r2SCAN + harmonic transition-state theory gives near-interfacial V_O in an amorphous HfO2/InGa3Zn2O8 bilayer, both layers amorphous (2.6 Å into the amorphous InGa3Zn2O8 from interface 2, total charge +1, reaction: H in the O vacancy → the vacancy + H on a nearby anion) (remark: one path at one site in one model; only H's modes are counted; no tunnelling; not checked against measurements) a forward kinetic isotope effect, kH/kD, at 125 °C of 1.6 and a forward kinetic isotope effect, kH/kD, at 400 °C of 1.5.

PBEsol on rescaled r2SCAN geometries gives a free-standing 0.95 nm diameter [110] nanowire of Al3Sc (space group Pm-3m) (24 atoms per repeat, as Al18Sc6) (remark: not checked against measurements) an E − E_bulk per atom at 0 K of 0.727 eV per atom and a (E − E_bulk)/A at 0 K (A the nominal surface area) of 1.63 J m⁻².

ωB97M-V//ωB97X-D3(BJ) gives the NH2⁺ + IrCl + 2e⁻ fragmentation channel of gas-phase IrCl(NH2) under electron impact (remark: not checked against measurements; a ground state's spin is unsure) a thermochemical onset at 0 K of 14.47 eV.

r2SCAN-D4/SMD//B3LYP-D4 with 12 explicit outer waters gives the reaction [Sb(OH)3] + HF ⇌ [SbF(OH)2(H2O)] in aqueous solution (remark: not checked against measurements, and ωB97M-V/SMD's mean absolute error on binding constants is 1.8 log units) a log_10 K (25 °C) of 2.2.